{"formula": "CaRh2GaSi", "sg": "P4/nmm", "xc": "DFT (r2SCAN)", "N(E_F) [per eV per atom]": 0.34}
{"formula": "Ru3IrO8", "sg": "Immm", "xc": "DFT (r2SCAN)", "N(E_F) [per eV per atom]": 0.39}
{"formula": "Pd2Ba3", "sg": "R-3c, no. 167", "xc": "DFT (r2SCAN)", "N(E_F) [per eV per atom]": 0.51}
{"formula": "BaCu2Al2", "sg": "I4/mmm", "xc": "DFT (r2SCAN)", "N(E_F) [per eV per atom]": 0.49}
{"formula": "RuV12Si3", "sg": "Pmmm, no. 47", "xc": "DFT (r2SCAN)", "N(E_F) [per eV per atom]": 0.87}
{"formula": "Re2Hf", "sg": "P6_3/mmc, no. 194", "xc": "DFT (r2SCAN)", "N(E_F) [per eV per atom]": 0.67}
{"formula": "La12Si6Bi", "sg": "Im-3, no. 204", "xc": "DFT (r2SCAN)", "N(E_F) [per eV per atom]": 0.85}
{"formula": "Pb2GeSbS5", "sg": "Cmc2_1, no. 36", "xc": "r2SCAN+rVV10", "N(E_F) [per eV per atom]": 0.11}
{"formula": "Al2Pt3Y", "sg": "P6_3/mmc, no. 194", "xc": "DFT (r2SCAN)", "N(E_F) [per eV per atom]": 0.27}
{"formula": "BiAgBa", "sg": "P-6m2, no. 187", "xc": "r2SCAN+rVV10", "N(E_F) [per eV per atom]": 0.025}
{"formula": "antiperovskite InY3C", "xc": "DFT (r2SCAN)", "N(E_F) [per eV per atom]": 0.067}
{"formula": "Al3Ta", "sg": "I4/mmm, no. 139", "xc": "DFT (r2SCAN)", "N(E_F) [per eV per atom]": 0.35}
{"formula": "Fe2CaGe3", "sg": "Cmcm, no. 63", "xc": "DFT (r2SCAN)", "N(E_F) [per eV per atom]": 0.17}
{"formula": "MoW3", "sg": "R-3m, no. 166", "xc": "DFT (r2SCAN)", "N(E_F) [per eV per atom]": 0.42}
{"formula": "Pd2La3Ge3", "sg": "Cmcm, no. 63", "xc": "DFT (r2SCAN)", "N(E_F) [per eV per atom]": 0.43}
{"formula": "Ni6CrMo", "sg": "Fmmm, no. 69", "xc": "DFT (r2SCAN)", "N(E_F) [per eV per atom]": 0.89}
{"formula": "Pd2Mg10Sr", "sg": "Fmmm, no. 69", "xc": "DFT (r2SCAN)", "N(E_F) [per eV per atom]": 0.46}
{"formula": "Zn3Zr", "sg": "Pmmn, no. 59", "xc": "DFT (r2SCAN)", "N(E_F) [per eV per atom]": 0.53}
{"formula": "SnHfScC", "sg": "P6_3mc, no. 186", "xc": "DFT (r2SCAN)", "N(E_F) [per eV per atom]": 0.24}
{"formula": "AlCu2MgLa", "sg": "I-4m2, no. 119", "xc": "DFT (r2SCAN)", "N(E_F) [per eV per atom]": 0.88}
{"formula": "AuFeSb6", "sg": "C2/m, no. 12", "xc": "r2SCAN+rVV10", "N(E_F) [per eV per atom]": 0.36}
{"formula": "HfPdZnAl", "sg": "F-43m", "xc": "DFT (r2SCAN)", "N(E_F) [per eV per atom]": 0.31}
{"formula": "BiY4AsTe2", "sg": "P2/m, no. 10", "xc": "r2SCAN+rVV10", "N(E_F) [per eV per atom]": 0.41}
{"formula": "Mn10LaSi2", "sg": "C2, no. 5", "xc": "DFT (r2SCAN)", "N(E_F) [per eV per atom]": 0.75}
{"formula": "YBa5S6", "sg": "C2/m, no. 12", "xc": "r2SCAN+rVV10", "N(E_F) [per eV per atom]": 0.22}
{"formula": "InCuPt2", "sg": "P4/mmm, no. 123", "xc": "DFT (r2SCAN)", "N(E_F) [per eV per atom]": 0.26}
{"formula": "NbSrP", "sg": "P4/nmm, no. 129", "xc": "r2SCAN+rVV10", "N(E_F) [per eV per atom]": 0.24}
{"formula": "AlMoW3", "sg": "C2/m, no. 12", "xc": "DFT (r2SCAN)", "N(E_F) [per eV per atom]": 0.48}
{"formula": "Li6Sb2S7", "sg": "C2/m, no. 12", "xc": "DFT (r2SCAN)", "N(E_F) [per eV per atom]": 0.062}
{"formula": "La8As4P3S", "sg": "R-3m, no. 166", "xc": "r2SCAN+rVV10", "N(E_F) [per eV per atom]": 0.18}
{"formula": "Ni2CuZn3", "sg": "P4/mmm", "xc": "DFT (r2SCAN)", "N(E_F) [per eV per atom]": 0.34}
{"formula": "AmCe2O6", "sg": "P-3m1, no. 164", "xc": "DFT (r2SCAN)", "N(E_F) [per eV per atom]": 0.25}